A Ga atom (neighbours O at 1.84, 1.85 and 1.97 Å; nearest metal In at 2.99 Å; 2.13 Å from the defect) with the most spin in its sphere at an O vacancy with one H 3.1 Å away (charge 0; as a hydroxyl; the missing O was bonded to 1 In and 2 Ga; the metals nearest to the vacant site are Ga at 1.5 Å, Ga at 1.5 Å, Ga at 3.0 Å, In at 3.0 Å and In at 3.4 Å) in amorphous oxide of In and Ga in the atomic ratio 1:5 was studied in r2SCAN (remark: a learned potential made the glass; this form is never the stable one in HSE06), where its net s spin on the atom (in its PAW sphere) equals 0.191 electrons, its net p spin on the atom (in its PAW sphere) equals 0.146 electrons and its net d spin on the atom (in its PAW sphere) equals -0.003 electrons.
An In atom (neighbours O at 2.13, 2.15, 2.17, 2.23, 2.32 and 2.36 Å; nearest metal Zn at 3.15 Å; 5.19 Å from the defect) at an O vacancy with one H 2.7 Å away (charge 0; as H on metal; the missing O was bonded to 1 In and 2 Zn; the metals nearest to the vacant site are In at 1.7 Å, Zn at 2.2 Å, Zn at 2.5 Å, Zn at 2.6 Å and Zn at 3.1 Å) in amorphous In-Zn oxide (In:Zn = 1:5) was studied in HSE06 on r2SCAN geometries (remark: a learned potential made the glass; this form is never the stable one in HSE06), where its net s spin on the atom (in its PAW sphere) equals 0.000 electrons, its net p spin on the atom (in its PAW sphere) equals 0.000 electrons and its net d spin on the atom (in its PAW sphere) equals 0.001 electrons.
Within HSE06 on r2SCAN geometries, an H atom (neighbours In at 1.78 Å (which has 4 O), Zn at 1.88 Å (4 O); nearest O at 2.44 and 2.65 Å) at an O vacancy holding one H (charge 0; as H on metal; the missing O was bonded to 2 In and 2 Zn; nearest metals In at 2.0 Å, Zn at 2.2 Å, Zn at 2.2 Å, In at 2.2 Å and Ga at 2.7 Å) in amorphous InGaZnO4 with a low mass density of 5.24 g cm⁻³ (remark: a learned potential made the glass; it may ionize in a larger cell; this form is never the stable one in HSE06) is found to have a net s spin on the atom (in its PAW sphere) of 0.005 electrons.
Within LAK on r2SCAN geometries, an O atom (neighbours Ga at 2.01 Å (which has 5 O), Zn at 2.04 Å (4 O), In at 2.20 Å (4 O), In at 2.20 Å (5 O); 3.93 Å from the defect) at an O vacancy holding one H (charge 0; as H on metal; the missing O was bonded to 1 In and 2 Ga; nearest metals Ga at 1.8 Å, Ga at 2.0 Å, In at 2.4 Å, Zn at 3.3 Å and In at 3.6 Å) in amorphous oxide with a metal composition of In:Ga:Zn = 1:3:2 (remark: a learned potential made the glass; this form is never the stable one in HSE06) is found to have a net s spin on the atom (in its PAW sphere) of 0.013 electrons and a net p spin on the atom (in its PAW sphere) of 0.103 electrons.
Within r2SCAN, an In atom (neighbours O at 2.07, 2.13, 2.15, 2.18 and 2.22 Å; nearest metal In at 2.93 Å; 5.6 Å from the defect) at an O vacancy holding one H (charge 0; as H on metal; the missing O was bonded to 3 In; nearest metals In at 1.8 Å, In at 2.3 Å, In at 2.3 Å, Zn at 3.1 Å and In at 3.5 Å) in amorphous oxide of In and Zn in the atomic ratio 2:1 (remark: a learned potential made the glass; it may ionize in a larger cell; this form is never the stable one in HSE06) is found to have a net s spin on the atom (in its PAW sphere) of 0.002 electrons, a net p spin on the atom (in its PAW sphere) of 0.001 electrons and a net d spin on the atom (in its PAW sphere) of 0.000 electrons.
A Ga atom (neighbours O at 1.81, 1.90, 1.91, 1.94 and 2.15 Å; nearest metal Ga at 2.94 Å; 3.14 Å from the defect) at an O vacancy holding one H (charge 0; as H on metal; the missing O was bonded to 2 Ga and 1 Zn; nearest metals Ga at 1.6 Å, Zn at 2.1 Å, Ga at 2.8 Å, Ga at 3.1 Å and Ga at 3.2 Å) in amorphous Ga-Zn oxide (Ga:Zn = 5:1) was studied in HSE06 on r2SCAN geometries (remark: a learned potential made the glass; this form is never the stable one in HSE06), where its net s spin on the atom (in its PAW sphere) equals 0.003 electrons, its net p spin on the atom (in its PAW sphere) equals 0.001 electrons and its net d spin on the atom (in its PAW sphere) equals 0.000 electrons.
Within r2SCAN, an H atom (neighbours Ga at 1.54 Å (which has 3 O), Ga at 1.93 Å (4 O); nearest O at 2.38 and 2.50 Å) at an O vacancy with one H 2.9 Å away (charge 0; as H on metal; the missing O was bonded to 3 Ga; the metals nearest to the vacant site are Ga at 1.4 Å, Ga at 1.8 Å, Ga at 2.6 Å, Ga at 3.4 Å and Ga at 3.5 Å) in non-crystalline Ga2O3 (remark: a learned potential made the glass; this form is never the stable one in HSE06) is found to have a net s spin on the atom (in its PAW sphere) of 0.001 electrons.
A Ga atom (neighbours O at 1.84, 1.86, 1.88 and 1.89 Å; nearest metal Ga at 3.14 Å; 4.95 Å from the defect) at an O vacancy with one H 3.0 Å away (charge 0; as a hydroxyl; the missing O was bonded to 1 In and 2 Ga; the metals nearest to the vacant site are Ga at 1.4 Å, In at 1.7 Å, Ga at 1.7 Å, Ga at 3.3 Å and Ga at 3.4 Å) in amorphous oxide with a metal composition of In:Ga:Zn = 1:4:1 was studied in LAK on r2SCAN geometries (remark: a learned potential made the glass; it may ionize in a larger cell), where its net s spin on the atom (in its PAW sphere) equals 0.011 electrons, its net p spin on the atom (in its PAW sphere) equals 0.006 electrons and its net d spin on the atom (in its PAW sphere) equals 0.001 electrons.
Within HSE06 on r2SCAN geometries, an H atom (neighbours In at 1.89 Å (which has 4 O), In at 1.91 Å (4 O); nearest O at 2.78 and 2.85 Å) at an O vacancy holding one H (charge 0; as H on metal; the missing O was bonded to 3 In; nearest metals In at 2.1 Å, In at 2.2 Å, In at 2.3 Å, Ga at 3.0 Å and Zn at 3.4 Å) in amorphous oxide with a metal composition of In:Ga:Zn = 4:2:3 (remark: a learned potential made the glass; it may ionize in a larger cell; this form is never the stable one in HSE06) is found to have a net s spin on the atom (in its PAW sphere) of 0.005 electrons.